When GB diffusion of self-interstitial Al in CsCl-type NiAl along the symmetric Σ5 (310) boundary with tilt axis [001] is calculated with RPBE (remark: not checked against measurements; the defect's lowest form includes an antisite, and might come apart), the segregation energy from the same defect in bulk NiAl (negative if bound) is -4.06 eV.